Simulation summary

| Crystal | Method | Remark | Formation energy per atom [eV per atom] |
|---|---|---|---|
| Si0.61Ta0.39O2.195 glass | r2SCAN | a learned potential made the glass | -2.908 |
| Si0.72Al0.17Sc0.11OxNy glass (N/(N+O) = 0.3) | r2SCAN | a learned potential made the glass | -2.383 |
| Al0.45Mg0.36Si0.19O1.415 glass | r2SCAN | a learned potential made the glass | -2.999 |
| amorphous Si20Ge13.5Se47.2S19.3 | r2SCAN+D3 | a learned potential made the glass | -0.372 |
| Si0.49Mg0.42Ta0.09O1.625 glass | r2SCAN | a learned potential made the glass | -2.924 |
| Ge38Se18.9Si20Te23.1 glass | r2SCAN+D3 | a learned potential made the glass | 0.0135 |
| As18Se14.8Te67.2 glass | r2SCAN+D3 | a learned potential made the glass | 0.0936 |
| As37Se63 glass | r2SCAN+D3 | a learned potential made the glass | -0.0164 |
| Ge35Se65 glass | r2SCAN+D3 | a learned potential made the glass | -0.179 |
| amorphous Ge31As27Se29.4Te12.6 | r2SCAN+D3 | a learned potential made the glass | -0.0193 |
| As16Se84 glass | r2SCAN+D3 | a learned potential made the glass | 0.0501 |
| La0.48Si0.47Ti0.05OxNy glass (N/(N+O) = 0.23) | r2SCAN | a learned potential made the glass | -2.891 |
| Al0.53Si0.4La0.07O1.7 glass | r2SCAN | a learned potential made the glass | -3.07 |
| Al0.56Si0.44OxNy glass (N/(N+O) = 0.1) | r2SCAN | a learned potential made the glass | -2.798 |
| Si0.7Sr0.3O1.7 glass | r2SCAN | a learned potential made the glass | -3.044 |
| Ge31Se12.4Te56.6 glass | r2SCAN+D3 | a learned potential made the glass | 0.00902 |
| amorphous Si58Al28Y14 oxynitride with 36% N | r2SCAN | a learned potential made the glass | -2.359 |
| As20Ge29.5Se50.5 glass | r2SCAN+D3 | a learned potential made the glass | -0.0988 |
| Ge24S19.8Se56.2 glass | r2SCAN+D3 | a learned potential made the glass | -0.137 |
| Si0.65Al0.29Y0.06OxNy glass (N/(N+O) = 0.06) | r2SCAN | a learned potential made the glass | -2.869 |
| amorphous Sb25Ge14Se61 | r2SCAN+D3 | a learned potential made the glass | -0.192 |
| amorphous Ge33S67 | r2SCAN+D3 | a learned potential made the glass | -0.266 |
| As39Ge11.5Se12.4Te37.1 glass | r2SCAN+D3 | a learned potential made the glass | 0.0536 |
| amorphous Al50Mg33La12Si5 oxide | r2SCAN | a learned potential made the glass | -3.106 |
| amorphous Ge17Si15As10Te58 | r2SCAN+D3 | a learned potential made the glass | 0.0470 |
| amorphous Si54Sr33Al13 oxide | r2SCAN | a learned potential made the glass | -3.101 |
| Al0.71Si0.2Mg0.09O1.555 glass | r2SCAN | a learned potential made the glass | -3.064 |
| Si0.65Y0.35O1.825 glass | r2SCAN | a learned potential made the glass | -3.203 |
| Ga13Ge31Se11.2Te44.8 glass | r2SCAN+D3 | a learned potential made the glass | -0.109 |
| As24Ge12Se64 glass | r2SCAN+D3 | a learned potential made the glass | -0.0856 |
| Te0.7Ge0.3 glass | r2SCAN+D3 | a learned potential made the glass | 0.0593 |
| amorphous Si64La36 oxynitride with 21% N | r2SCAN | a learned potential made the glass | -2.787 |